First-principles data

RbPt₄Ge₄ (I4/m) | DFT (r2SCAN) | ΔEf -0.5 eV/atom
MnPdO₄ (P2₁/c) | DFT (r2SCAN) | volume 10 Å³/atom
MgGeTeO₆ (P312) | hybrid DFT (HSE06) | calculated electronic band gap 4.7 eV
YIr₃Ga₂ (P6/mmm), (10-11) facet | DFT (r2SCAN) (remark: on the YIr2 side of (10−11), O next to Y, H to Ir) | activation barrier Ea for H₂O(ads) dissociation calculated with the r2SCAN functional 0.28 eV | ETS for H₂O dissociation in r2SCAN -0.876 eV | energy of dissociatively adsorbed H₂O with adjacent fragments, using the r²SCAN functional -1.65 eV
Pr₄SbTe₃ (I4/mmm), (100) facet | RPBE | DFT (RPBE) adsorption energy for N* 0.52 eV
KSrVO₄ (P2₁2₁2₁), (210) facet | DFT (r2SCAN) | γ_surf 0.6 J m-2
phenakite-type Be₂GeO₄, neutral point defect V_O | DFT (r2SCAN) | total magnetic moment difference (cell with one vacancy minus perfect cell) 0.00 Bohr magnetons
Hf4NbN5 (I4/m) | DFT (r2SCAN) | shear modulus μ 159 GPa | Young's modulus 403 GPa
YIn(BO₃)₂ (R-3) | HSE06 with spin-orbit coupling where it matters, over all directions | CBM effective mass 0.60 m₀
BaSrMgTeO6 (F-43m) | hybrid DFT (HSE06) (remark: without LO-TO splitting) | highest optical phonon frequency at Γ 774 cm-1
CaAg₂Ge₂ (I4/mmm) | r2SCAN, with the LDA for the positron | positron lifetime in the defect-free lattice 193 ps
CuZn₂GaTe₄ (I-42m) | r2SCAN+rVV10 | Wulff shape elongation 1.03 | flatness of the Wulff polyhedron 1 | largest {hkl} Wulff area fraction 60 % | mean surface energy of the equilibrium morphology 0.49 J m-2 | formation energy at a particle size of 5 nm -0.313 eV/atom | Wulff crystal sphericity 0.913